{"compound": "PbCdF₆", "space_group": "R3̄", "system": "+1.5% biaxial strain in the (0001) plane", "method": "OFR2", "volume per atom [A^3/atom]": 15.4}
{"compound": "Pb3SnSSe3", "space_group": "Cm", "method": "r2SCAN", "volume per atom [A^3/atom]": 28.4}
{"compound": "CuRh₂Si₂", "space_group": "P4/mbm", "method": "LDA", "volume per atom [A^3/atom]": 12.8}
{"compound": "ordered MgAl₀.₅Ga₀.₅AsO", "space_group": "Pc", "method": "HSE06", "volume per atom [A^3/atom]": 16.7}